Formula & Symmetry & System & Theory & Theoretical least direct gap [eV] & lab value \\
\hline
double perovskite Cs$_{2}$NaBiCl$_{6}$ & - & structure from r2SCAN with the rVV10 vdW correction & B3LYP & 5.26 & - \\
rhombohedral Rh$_{2}$O$_{3}$ & R$\bar{3}$c, #167 & - & DFT (LDA) & 0.91 & Rh2O3 (III, Pbca): band gap = 1.2 eV \\